Simulation summary

- TiSn3S4Te4 (Cm, No. 8), neutral sulfur vacancy (V_S) (site 3 of 3), 24-atom cell, from the pure elements: DFT-PBEsol (remark: doubtful: the cell, or its vacuum, may be too small for this result) formation enthalpy 0.4 eV
- Sn5Si2Ge7 (R3m, No. 160), neutral tin vacancy (V_Sn) (site 5 of 5), 42-atom cell, from the pure elements: DFT-r2SCAN (remark: doubtful: a label or description may not fit the structure that was computed) formation enthalpy 0.4 eV
- Ti2PtNiGe2 (Pm, No. 6), neutral titanium vacancy (V_Ti) (site 8 of 8), 48-atom cell, from the pure elements: DFT-PBEsol formation enthalpy 4.6 eV
- NiAu4Cu3 (Pmmm, No. 47), neutral nickel vacancy (V_Ni), 32-atom cell, from the pure elements: DFT-HSE06 (remark: doubtful: it includes the strain energy of another functional's geometry) formation enthalpy 0.1 eV
- CdZn2STe2 (C222, No. 21), neutral antisite tellurium on the cadmium sublattice (Te_Cd), 24-atom cell, from the pure elements: r2SCAN-L (remark: doubtful: it includes the strain energy of another functional's geometry) formation enthalpy 2.2 eV
- RbScIn2Cl6 (R3, No. 146), neutral chlorine self-interstitial (Cl_i), 30-atom cell, from the pure elements: DFT-PBEsol formation enthalpy -0.5 eV
- Ge7C (Imm2, No. 44), neutral germanium vacancy (V_Ge) (site 5 of 7), 32-atom cell, C-rich: DFT-r2SCAN formation enthalpy 2.7 eV
- La9In3C2 (P-3m1, No. 164), neutral antisite indium on the lanthanum sublattice (In_La) (14-fold site), 28-atom cell, from the pure elements: DFT-HSE06 (remark: doubtful: it includes the strain energy of another functional's geometry) formation enthalpy 0.9 eV
- Pd7AgSe2 (I4/mmm, No. 139), neutral palladium vacancy (V_Pd) (12-fold site), 30-atom cell, from the pure elements: PET-OMAD-S (machine-learned potential) formation enthalpy 1.4 eV
- Nb3Ru (Pm-3n), neutral Nb vacancy, 32-atom cell, Ru-rich: r2SCAN+SOC (remark: doubtful: it includes the strain energy of another functional's geometry) formation enthalpy 3.1 eV
- famatinite-type In3GaAs4 (I-42m), neutral In-on-Ga antisite, 32-atom cell, from the pure elements: DFT-r2SCAN formation enthalpy 0.2 eV
- Li2RaSiS4 (I-42m, No. 121), neutral antisite sulfur on the silicon sublattice (S_Si), 32-atom cell, from the pure elements: PET-MAD-S 1.6 (machine-learned potential) formation enthalpy 4.9 eV
- In3Ga2Al2Sb7 (Cm), neutral In vacancy (site 2 of 3), 42-atom cell, from the pure elements: PET-OMat-S (machine-learned potential) formation enthalpy 1.9 eV
- HfFe4Pd (F-43m), neutral Fe vacancy, 24-atom cell, from the pure elements: r2SCAN+rVV10 formation enthalpy 1.8 eV
- MgLa2Sn9 (P4/mmm), neutral Sn vacancy (site 2 of 4), 24-atom cell, from the pure elements: DFT-r2SCAN formation enthalpy 0.8 eV
- phosphorus pentabromide (PBr5) (Pbcm, No. 57), neutral interstitial oxygen atom (O_i), 48-atom cell, Br-rich: DFT (LDA) (remark: doubtful: it includes the strain energy of another functional's geometry) formation enthalpy 0.7 eV
- Sn3Ge5Se5Te3 (Pm), neutral Sn vacancy (next to 2 Se and 1 Te), 32-atom cell, from the pure elements: DFT (LDA) (remark: doubtful: it includes the strain energy of another functional's geometry) formation enthalpy 1.7 eV
- Ba7Au2In2 (C2/m, No. 12), neutral barium vacancy (V_Ba) (site 1 of 3), 33-atom cell, from the pure elements: DFT-PBEsol formation enthalpy 1.6 eV
- Y5Si3 (I4/mcm), neutral N interstitial, 32-atom cell, Y-rich: DFT-PBEsol (remark: doubtful: it relaxed to a cell whose proportions differ from the given one's by over 8%) formation enthalpy -2.8 eV
- Al4N3P (Cmc21, No. 36), neutral nitrogen vacancy (V_N) (site 2 of 2), 48-atom cell, from the pure elements: DFT-r2SCAN formation enthalpy 4.8 eV
- PtAu8Ag6 (R-3, No. 148), neutral antisite platinum on the gold sublattice (Pt_Au) (next to 5 Ag, 7 Au and 1 Pt), 30-atom cell, from the pure elements: PET-MAD-S 1.6 (machine-learned potential) formation enthalpy 0.2 eV
- Ca2IrCuN (P4/mmm, No. 123), neutral copper self-interstitial (Cu_i), 30-atom cell, from the pure elements: r2SCAN+SOC (remark: doubtful: it includes the strain energy of another functional's geometry) formation enthalpy 1.0 eV
- SrCa3Au4 (P4/mmm, No. 123), neutral calcium self-interstitial (Ca_i), 32-atom cell, from the pure elements: PET-MAD-S 1.6 (machine-learned potential) formation enthalpy 2.5 eV
- La3Rh9P2 (P-3m1, No. 164), neutral lanthanum vacancy (V_La) (site 2 of 2), 28-atom cell, from the pure elements: DFT-r2SCAN formation enthalpy 6.0 eV